Within DFT (r2SCAN), Na3LaTb2S6 (sodium lanthanum terbium sulfide) in #12 (remark: 4f levels left out) is found to have an energy above hull of 6 meV/atom and a density of 4.18 g/cm³.
Within DFT (r2SCAN), YBS3 in #14 is found to have an energy above hull of 28 meV/atom, a cohesive energy of 5.26 eV/atom and a density of 3.36 g/cm³.